Computed values

[PW91] WTi₃Si₄ in No. 25, +1% (010) biaxial strain, out-of-plane dimension fixed: N(E) within ~0.2 eV of EF = 0.504 states/eV per atom
[r2SCAN meta-GGA] Li₂AuIn in No. 216, 5 GPa: N(E) within ~0.2 eV of EF = 0.276 states/eV per atom, mean Fermi velocity ⟨vF⟩ = 11.53 10⁵ m/s